First-principles data

At the DFT (r2SCAN) level, Ti4CuN2 (space group Cmcm) shows an average volume per atom of 12.0 Å3/atom.

According to DFT (r2SCAN), Y4AuPSe2 (space group P2/m) has a number of 4p electrons per selenium atom in filled states of 4.6 and an occupied Se 4p band centre relative to EF of -4.56 eV.